Compound; Symmetry; Method; Result
TlAgCa; P6̄m2; r2SCAN meta-GGA; DOS at the Fermi level (SOC included) 0.46 per eV per atom
Zn₃Pt₇; C2/m; r2SCAN meta-GGA; "DOS at the Fermi level (SOC included) 0.66 per eV per atom; atomisation energy per atom including spin-orbit effects 4.43 eV atom⁻¹"